DFT results

We ran r2SCAN+rVV10 with HSE06 band edges on the AgInS<sub>2</sub> (103)/NaN<sub>3</sub> (01-12) heterojunction and found that its VBO (film relative to the substrate) is 1.17 eV and its CBO (film relative to the substrate) is -2.62 eV.
We ran r2SCAN on the ScZn/ZnO (0001) interface and found that its interfacial energy is -3.87 J m-2.